DFT results

DFT-r2SCAN predicts that NiRhAl4 in Pmn2_1 has a density of 5.44 g/cm^3, an energy relative to competing phases of 57 meV/atom, a cohesive energy of 4.75 eV atom⁻¹ and a DOS at E_F of 0.19 per eV per atom.

DFT-r2SCAN predicts that NbAuZn in P-6m2 has a density of 12.05 g/cm^3, an energy relative to competing phases of 106 meV/atom, a cohesive energy of 3.89 eV atom⁻¹ and a DOS at E_F of 0.76 per eV per atom.

DFT-r2SCAN gives PtIr3S6 in Pc a density of 9.92 g/cm^3, an energy relative to competing phases of 97 meV/atom, a cohesive energy of 4.90 eV atom⁻¹ and a DOS at E_F of 0.20 per eV per atom.

r2SCAN+rVV10 predicts that KScGeS4 in P2_1 has a density of 2.89 g/cm^3, an energy relative to competing phases of 37 meV/atom and a cohesive energy of 4.41 eV atom⁻¹.

DFT-PBE gives C14 Laves phase KAu2 a density of 10.11 g/cm^3, an energy relative to competing phases of 11 meV/atom, a cohesive energy of 2.62 eV atom⁻¹ and a DOS at E_F of 0.246 per eV per atom.

DFT-r2SCAN predicts that Th2Ir2In in P4/mbm has a density of 13.83 g/cm^3, an energy relative to competing phases of 31 meV/atom, a cohesive energy of 6.63 eV atom⁻¹ and a DOS at E_F of 0.58 per eV per atom.

r2SCAN+D4 predicts that GaOI in Pca21 has a density of 4.89 g/cm^3 and an energy relative to competing phases of 45 meV/atom.

DFT-PBE predicts that AgPO3 in P4_1 has a density of 2.83 g/cm^3 and a cohesive energy of 4.58 eV atom⁻¹.

DFT-r2SCAN predicts that AgHfBS4 in Cmcm has a density of 5.45 g/cm^3, an energy relative to competing phases of 174 meV/atom and a cohesive energy of 4.70 eV atom⁻¹.

DFT-HSE06 gives Sm2NiIrO6 in P2_1/c a density of 9.13 g/cm^3 and an energy relative to competing phases of -1 meV/atom.

DFT-PBEsol predicts that Sc5FeGe2 in I4/mcm has a density of 4.72 g/cm^3 and a DOS at E_F of 0.83 per eV per atom.

DFT-r2SCAN predicts that FeGeO3 clinopyroxene in C2/c has a density of 5.18 g/cm^3, an energy relative to competing phases of 65 meV/atom and a cohesive energy of 5.02 eV atom⁻¹.

r2SCAN+D4 gives (P4NHS4)(NH3) in P1 a density of 1.95 g/cm^3.

r2SCAN+U gives KCr2F6 in P-1 a density of 3.19 g/cm^3 and an energy relative to competing phases of 10 meV/atom.

DFT-r2SCAN predicts that MgNb3O6 in C2/m has a density of 5.69 g/cm^3, an energy relative to competing phases of 49 meV/atom, a cohesive energy of 6.51 eV atom⁻¹ and a DOS at E_F of 0.21 per eV per atom.

DFT-PBE predicts that VBrCl2 in C2/m has a density of 2.80 g/cm^3, an energy relative to competing phases of 1 meV/atom, a cohesive energy of 3.57 eV atom⁻¹ and a DOS at E_F of 0.65 per eV per atom.

DFT-r2SCAN gives AgAuIn6Bi2 in P4mm a density of 8.66 g/cm^3, an energy relative to competing phases of 40 meV/atom, a cohesive energy of 2.63 eV atom⁻¹ and a DOS at E_F of 0.34 per eV per atom.

DFT-PBEsol predicts that Li4Ge7O16 in R-3m has a density of 4.82 g/cm^3.

r2SCAN+U gives Mn2In2O7 in Fd-3m a density of 6.50 g/cm^3 and an energy relative to competing phases of -26 meV/atom.

DFT-r2SCAN predicts that CaSiN2 in P2_12_12_1 has a density of 3.35 g/cm^3, an energy relative to competing phases of 16 meV/atom and a cohesive energy of 5.51 eV atom⁻¹.

r2SCAN+rVV10 predicts that KAg2VS4 in I-42m has a density of 3.95 g/cm^3, a cohesive energy of 3.83 eV atom⁻¹ and a DOS at E_F of 0.012 per eV per atom.

r2SCAN+rVV10 predicts that AgAuBr3Cl in C2 has a density of 6.00 g/cm^3, an energy relative to competing phases of -1 meV/atom and a cohesive energy of 2.49 eV atom⁻¹.

DFT-PBE predicts that FeTiS2 in P-3m1 (non-spin-polarized) has a density of 5.13 g/cm^3, a cohesive energy of 4.95 eV atom⁻¹ and a DOS at E_F of 0.67 per eV per atom.

r2SCAN+rVV10 gives CsVN2 in Cmce a density of 4.42 g/cm^3, an energy relative to competing phases of 40 meV/atom and a cohesive energy of 4.81 eV atom⁻¹.

r2SCAN+rVV10 predicts that Ni3V2O8 in R-3m has a density of 4.99 g/cm^3, an energy relative to competing phases of 20 meV/atom and a cohesive energy of 5.63 eV atom⁻¹. In the lab, Ni3V2O8 (Cmce) shows a density of 4.86 g/cm³ (powder, X-ray density, X-ray and neutron diffraction).

r2SCAN+U gives Fe2W3O12 in Pbcn a density of 4.98 g/cm^3 and an energy relative to competing phases of 43 meV/atom. In experiments on Fe2W3O12 (tetragonal), the density is 7150 kg/m³.

DFT-r2SCAN predicts that GdMg4Pd5 in P4/m has a density of 7.64 g/cm^3, an energy relative to competing phases of 38 meV/atom, a cohesive energy of 3.84 eV atom⁻¹ and a DOS at E_F of 0.39 per eV per atom.

DFT-r2SCAN gives AgCo3CrSe5 in Cm a density of 5.89 g/cm^3 and a cohesive energy of 3.70 eV atom⁻¹.

DFT-PBE predicts that Cs5Au2Bi in Cm has a density of 3.99 g/cm^3, an energy relative to competing phases of 38 meV/atom and a cohesive energy of 1.82 eV atom⁻¹.

r2SCAN+rVV10 gives BeAlPTe in Pmn2_1 a density of 3.78 g/cm^3, an energy relative to competing phases of 26 meV/atom and a cohesive energy of 3.99 eV atom⁻¹.

r2SCAN+rVV10 gives TlBiGeS4 in P21/c a density of 5.72 g/cm^3, an energy relative to competing phases of -6 meV/atom and a cohesive energy of 3.52 eV atom⁻¹.

DFT-PBE predicts that Ta2VPt in Ama2 has a density of 15.39 g/cm^3, an energy relative to competing phases of 21 meV/atom, a cohesive energy of 7.20 eV atom⁻¹ and a DOS at E_F of 1.16 per eV per atom.